Calculated properties

SiBr4 adsorbed on bare TiN(100), coverage 0.86 per nm², intact by r2SCAN+rVV10 (remark: partly dissociated, with a bond stretched by over 18%; at best metastable, as a reacted form is lower in r2SCAN+rVV10) => shortest Br-Ti bond length between adsorbate and surface 2.60 Å, shortest Si-N bond length between adsorbate and surface 1.88 Å, largest Br-Si bond length change upon adsorption 0.476 Å
gaseous RuCl3(NH2), name: amidotrichlororuthenium by binary-encounter-Bethe (BEB) theory on Hartree-Fock orbitals with an ωB97M-V threshold (remark: not checked against measurements; Hartree-Fock's electronic state may differ from DFT's) => peak electron-impact total ionization cross section (TICS) 16.0 Å², electron ionization (EI) cross-section peak energy 76 eV